Calculated properties

Within HSE06 on r2SCAN geometries, a Ga atom (bonded to 5 O; 3.51 Å from the defect) at interstitial H (charge -1; as a hydroxyl; nearest metals Ga at 2.4 Å, Ga at 2.6 Å, Ga at 2.8 Å, Ga at 2.9 Å and Ga at 3.1 Å) in amorphous gallium zinc oxide with an atomic Ga:Zn ratio of 2:1 (remark: such values missed their lab check; a learned potential made the glass; metals trap two of the electrons) is found to have a NQCC C_Q for Ga-71 of 20.5 MHz. A Ga atom (bonded to 4 O; 3.38 Å from the defect) at an O vacancy (charge +2; the missing O was bonded to 3 Ga; nearest metals Ga at 1.4 Å, Ga at 2.2 Å, Ga at 2.4 Å, Ga at 3.4 Å and Ga at 3.5 Å) in amorphous indium gallium oxide with an atomic In:Ga ratio of 1:5 was studied in r2SCAN (remark: such values missed their lab check; a learned potential made the glass; the structure isn't a minimum in HSE06; includes a lasting rearrangement of the glass), where its NQCC C_Q for Ga-71 equals 15.1 MHz and its EFG tensor asymmetry equals 0.35.